We ran HSE06-D3(BJ)//r2SCAN+rVV10 with a ωB97M-V cluster correction on the etch step (*O)SiF(CH3)2 + HF(g) → *OH + SiF2(CH3)2(g) (HF breaking the last Si-O back bond) on low-cristobalite SiO2(101) carrying 4.9 single silanol (≡Si–OH) sites per nm² (periodic slab with a lateral area of 1.63 nm²) (remark: not checked against measurements) and found that its initial-state adsorption energy E_ad (negative for binding) is -0.64 eV, its overall reaction energy (isolated reactants to isolated products) is 0.03 eV, its energy of the adsorbed products relative to the separated reactants is -0.47 eV and its energy required to desorb the volatile reaction product is 0.51 eV.
We ran PBEsol (partly with r2SCAN force constants) + T-matrix on substitutional nickel on the hafnium site in monoclinic HfO2 (q = -2, 2 unpaired spins) (remark: not checked against measurements; the defect's scattering is probably a little low; a charged defect's resonance can depend on the cell's size; leaves out scattering by the defect's spin or reorientation; the host's anharmonic force constants fit less well than usual) and found that its lowest frequency of resonant phonon scattering, identified from phase shifts, sharp or broad is 3.0 THz.